First-principles data

| formula | symmetry | system | measured | theory | enthalpy of formation [eV per atom] |
|---|---|---|---|---|---|
| Li4HgAs2Se8 | P-4 | - | - | DFT-r2SCAN | -0.63 |
| KCu4Si2 | R-3m | - | - | r2SCAN+rVV10 | 0.02 |
| TaAu | P4/nmm | - | - | DFT-PBE | -0.07 |
| Si4(NH3)H3NBr8 | P1 | ISPIN = 1 | - | r2SCAN+D4 | -0.59 |
| ThIr | Pnma | - | - | DFT-PBE | -0.97 |
| BaFe(SO4)2 | P-1 | - | - | r2SCAN+U | -2.08 |
| Si2O3(OH)2 | P21 | - | Si2O3(OH)2 (phase not stated): formation enthalpy -499.2 kcal/mol (298 K) | r2SCAN+rVV10 | -2.35 |
| cobalt ferrite | R3m | - | CoFe2O4 (Fd-3m): formation enthalpy -1089 kJ/mol (298 K) | r2SCAN+U | -1.58 |
| TlCuO | I4/mmm | - | - | DFT-r2SCAN | -0.56 |
| BaCrPa2N5 | Immm | - | - | DFT-r2SCAN | -1.58 |
| WOsIr | Pnma | - | - | DFT-r2SCAN | -0.16 |
| BaGe2S5 | P31m | - | - | HSEsol | -0.92 |
| Bi2BrCl5 | P21/m | - | - | DFT-PBE | -0.96 |
| CuB6S2 | C2/m | - | - | DFT-PBE | -0.11 |
| NaBC | P-6m2 | - | - | r2SCAN+rVV10 | -0.12 |
| Cs3Rb3Sc2Cl12 | Ia-3d | - | - | r2SCAN+rVV10 | -2.37 |